Simulation summary

Lu3Be2Si3 (space group Cmcm); PBEsol; magnetic moment per atom 0.00 μB per atom
NbAs2 (space group C2/m), compare: mixture; PBEsol against the same mixture relaxed again; energy above the competing phase assemblage at the GGA-PBEsol level -90 meV atom⁻¹